DFT (PBE) predicts that Cu2AuTi (110) (space group P4/mmm) (8.9 Å thick film) (remark: doubtful: it includes the strain energy of another functional's geometry) has a surface energy σ of 1.23 J/m2.
Stillinger-Weber (force field) gives the (010) surface of Cd3Se2S (space group Cmc21) (11.0 Å film) a surface energy σ of 0.71 J/m2.